Simulation summary

Formula  Symmetry  Case  Method  Average surface energy [J/m^2]  Tensile surface stress averaged over both faces and all in-plane directions [N/m]
FeSi-type AlPt  -  (111) surface, Pt termination above 3 Al and, on the other side, Al termination above 3 Pt  r2SCAN meta-GGA  2.05  1.7
CuGeP3Si  Cm  (001) surface, Cu termination above P and, on the other side, P termination above Si  r2SCAN meta-GGA  1.10  2.8